DFT results

compound, space group, system, method, remark, E_surf [J m⁻²], experiment
double perovskite NbLuSr2O6, -, "(010) slab, film thickness 8.7 Å", HSE06, -, 1.15, -
CuK4RbSb2, "R-3m, no. 166", "(10-10) slab, film thickness 8.5 Å", PBEsol, -, 0.36, -
Ti2N, P-31m, "(10-10) surface, 11.8 Å film", HSE06, doubtful: it includes the strain energy of another functional's geometry, 2.36, -
MgHf2C, R-3m, "(11-20) surface, 8.1 Å film", r2SCAN+SOC, doubtful: it includes the strain energy of another functional's geometry, 2.20, -
CrVTaC2, "R3m, no. 160", "(11-20) slab, film thickness 8.9 Å", HSE06, doubtful: it includes the strain energy of another functional's geometry, 2.52, -
Ti4Fe5Ga, P4/mmm, "(110) surface, 6.2 Å film", PBEsol, -, 2.69, -
Cu2AgNi, "I4/mmm, no. 139", "(100) slab, film thickness 7.5 Å", LDA, doubtful: it includes the strain energy of another functional's geometry, 1.88, -
Hf3Zr2C2N3, I4mm, "(110) surface, 9.1 Å film", r2SCAN, -, 1.63, -
Cu4Mg2Ca, "I4/mmm, no. 139", "(100) slab, film thickness 6.6 Å", r2SCAN, -, 1.24, -
cubic ZnTe, -, "(110) slab, film thickness 12.8 Å", LDA, -, 0.42, "surface energy = 0.56 J/m² ((110) face, fracture energy, fracture experiments)"
Ga3RhSc4, "P4/mmm, no. 123", "(110) slab, film thickness 4.7 Å", r2SCAN+SOC, doubtful: it includes the strain energy of another functional's geometry, 1.35, -
Ti4RuAlN2, P-6m2, "(11-20) surface, 4.4 Å film", r2SCAN, -, 2.46, -
Ga2InN2As, "P3m1, no. 156", "(11-20) slab, film thickness 7.1 Å", r2SCAN, -, 0.62, -
Cu7Ni3, "C2/m, no. 12", "(110) slab, film thickness 10.2 Å", PBEsol, -, 2.22, -
Zn4Cu5Ag, "P4/mmm, no. 123", "(101) slab, film thickness 5.7 Å", SevenNet-0 (machine-learned potential), -, 1.26, -
AlNi3U2, "P63/mmc, no. 194", "(10-10) slab, film thickness 4.5 Å", SevenNet-0 (machine-learned potential), -, 1.69, -
Rh2SrO6, "P-31m, no. 162", "(11-20) slab, film thickness 10.4 Å", MACE-MPA-0 (machine-learned potential), -, 0.70, -
NiAgO2, "C2/m, no. 12", "(100) slab, film thickness 10.4 Å", r2SCAN, "doubtful: the cells may be in different spin or electronic states, so their differences needn't come from the stated change", -0.04, -
MgSc4C2S, P-6m2, "(11-20) surface, 6.7 Å film", PET-OMat-S (machine-learned potential), -, 1.24, -
YZn2Ga2, I4/mmm, "(100) surface, 8.1 Å film", PBEsol, "doubtful: the cells may differ in a second way, such as a distortion that only some of them made, so their differences needn't come from the stated change", 1.16, -
GaBa, "I4/mmm, no. 139", "(100) slab, film thickness 14.6 Å", r2SCAN+D4+SOC, doubtful: it includes the strain energy of another functional's geometry, 0.74, -
YZrZn2, P4/mmm, "(110) surface, 4.8 Å film", HSE06, doubtful: it includes the strain energy of another functional's geometry, 1.49, -
In4Ni2MgCa, "Amm2, no. 38", "(010) slab, film thickness 8.4 Å", PET-OMat-S (machine-learned potential), -, 0.83, -
Sc6MnAs2, P-62m, "(10-10) surface, 12.5 Å film", PET-OMat-S (machine-learned potential), -, 0.90, -